We ran DFT-PBEsol on Al<sub>2</sub>LaLuO<sub>6</sub> in Fm-3m and found that its E<sub>form</sub> is -3.32 eV/atom. When CuH<sub>2</sub>Li in P4/mmm is calculated with PET-MAD-S 1.6 (machine-learned potential), the E<sub>form</sub> is -0.13 eV/atom. When HfO<sub>8</sub>Ti<sub>2</sub>Zr in Imm2 is calculated with SevenNet-0 (machine-learned potential), the E<sub>form</sub> is -3.23 eV/atom. We ran PET-OMAD-S (machine-learned potential) on GeSb<sub>2</sub>SeTe<sub>3</sub> in Imm2 and found that its E<sub>form</sub> is -0.03 eV/atom. When Fe<sub>3</sub>NiPtRu in P3m1 is calculated with DFT (LDA) (remark: not the ground state), the E<sub>form</sub> is 0.10 eV/atom. We ran DFT-PBEsol on Mg4CdZnO6 in P2/m and found that its E<sub>form</sub> is -2.25 eV/atom. When TiVSi4 in Amm2 is calculated with MACE-MPA-0 (machine-learned potential), the E<sub>form</sub> is -0.44 eV/atom. We ran DFT-PBE on Cl<sub>6</sub>CsKPb<sub>2</sub> in P4/mmm (remark: doubtful: it includes the strain energy of another functional's geometry) and found that its E<sub>form</sub> is -1.52 eV/atom. We ran PBE+U on BaCr<sub>2</sub>Fe<sub>2</sub>O<sub>7</sub> in R32 and found that its E<sub>form</sub> is -1.95 eV/atom. When SrSbO3 in Pm-3m is calculated with DFT-PBEsol, the E<sub>form</sub> is -2.00 eV/atom. We ran PBE+D3(BJ) on ordered Sn<sub>0.5</sub>Si<sub>0.5</sub>O<sub>2</sub> in P2 and found that its E<sub>form</sub> is -2.08 eV/atom. We ran DFT-PBEsol on SSeSn<sub>3</sub>Te in I4mm and found that its E<sub>form</sub> is -0.35 eV/atom. We ran DFT-PBE on Ba2Fe4P3As in Amm2 and found that its E<sub>form</sub> is -0.77 eV/atom. When Se<sub>10</sub>Sn<sub>4</sub>Zr in P-3m1 is calculated with DFT (LDA) (remark: doubtful: it includes the strain energy of another functional's geometry), the E<sub>form</sub> is -0.52 eV/atom. We ran SevenNet-l3i5 (machine-learned potential) on Sr2ZrSnO6 in Amm2 and found that its E<sub>form</sub> is -2.70 eV/atom. When C<sub>2</sub>Hf<sub>5</sub>N<sub>4</sub>Nb in P-3m1 is calculated with DFT-r2SCAN (remark: doubtful: it includes the strain energy of another functional's geometry), the E<sub>form</sub> is -1.59 eV/atom. We ran PBE+D3(BJ) on BiOS<sub>2</sub>Sc in P4/nmm and found that its E<sub>form</sub> is -1.67 eV/atom. We ran AM05 on L10 CoPt (ferromagnetic) (remark: doubtful: it includes the strain energy of another functional's geometry) and found that its E<sub>form</sub> is -0.07 eV/atom. When Al<sub>4</sub>AsPSb<sub>2</sub> in P3m1 is calculated with DFT-PBE, the E<sub>form</sub> is -0.30 eV/atom. We ran PET-OMat-S+D3(BJ) (machine-learned potential) on ordered WS<sub>1.5</sub>Se<sub>0.5</sub> in Pmm2 and found that its E<sub>form</sub> is -0.85 eV/atom. As measured, KN3 (I4/mcm) has a formation enthalpy of -0.33 kcal/mol. When KN3 in P4/mmm is calculated with DFT (LDA), the E<sub>form</sub> is -0.42 eV/atom. When B<sub>3</sub>N<sub>2</sub>P in Imm2 is calculated with PET-OMAD-S (machine-learned potential), the E<sub>form</sub> is -0.63 eV/atom. When Hf2SSe3 in P-3m1 (P-3m1 order with 25% unlike pairs) is calculated with PBE+D3(BJ), the E<sub>form</sub> is -1.43 eV/atom. When Br<sub>2</sub>GeIRb in P4/mmm is calculated with PBE+D3(BJ), the E<sub>form</sub> is -1.23 eV/atom. When AlO<sub>6</sub>Pb<sub>2</sub>Ta in P4/mmm is calculated with revPBE (remark: doubtful: it includes the strain energy of another functional's geometry), the E<sub>form</sub> is -2.00 eV/atom. When MnVP2 in P-3m1 is calculated with PET-OMat-S (machine-learned potential), the E<sub>form</sub> is -0.67 eV/atom. We ran DFT (LDA) on GeBiGa3Te7 in P3m1 and found that its E<sub>form</sub> is -0.15 eV/atom. We ran DFT-PBE on a sheet of Hf2Sn2S3Se5 (remark: doubtful: it includes the strain energy of another functional's geometry) and found that its E<sub>form</sub> is -0.89 eV/atom. In the lab, CSi (P63mc) shows a formation enthalpy of -65.2 kJ/mol (6H, 298 K). We ran rev-vdW-DF2 on 6H-CSi in P6<sub>3</sub>mc (starting from P63mc structure 1) and found that its E<sub>form</sub> is -0.29 eV/atom. We ran DFT-PBE on Al<sub>3</sub>B<sub>2</sub>GaP<sub>6</sub> in Cm and found that its E<sub>form</sub> is -0.34 eV/atom. When TlSe-type In<sub>0.5</sub>Ga<sub>0.5</sub>Se is calculated with r2SCAN+rVV10 (remark: doubtful: it includes the strain energy of another functional's geometry), the E<sub>form</sub> is -0.57 eV/atom. When ordered Ta<sub>0.5</sub>Nb<sub>0.5</sub>P in R-3m is calculated with TPSS (remark: doubtful: it includes the strain energy of another functional's geometry), the E<sub>form</sub> is -0.52 eV/atom.